Calculated properties

4H-carborundum, substitutional Mg impurity at the Si site, 4H polytype, charge 0, C3v symmetry | HSE06 at r2SCAN's lattice | average distance between the defect Mg and its 4 neighbouring C atoms in a supercell of 96 lattice sites sampled at a single k-point 2.109 Å